When Cu2MgF6 [Pnnm] is calculated with r2SCAN+U, the distance to the convex hull is 46 meV atom⁻¹ and the D_calc is 4.15 g/cm^3.
We ran r2SCAN on ZrTa4Ir5 [P4/mmm] and found that its avg. Im ε_inter for λ from 800 to 2500 nm is 16.